Formula, Symmetry, Functional, EFG Vzz (Ba) [×10²¹ V/m²], EFG asymmetry parameter η at the Ba site, Absolute value of eQV_zz/h at the barium nucleus [MHz], Ba NQR frequency ν_NQR (highest line) [MHz], EFG Vzz (Ni) [×10²¹ V/m²], EFG asymmetry parameter η at the Ni site
NiCeBaSe4, P21/m, r2SCAN+rVV10, 6.11, 0.50, 34.9, 18.1, 7.86, 0.42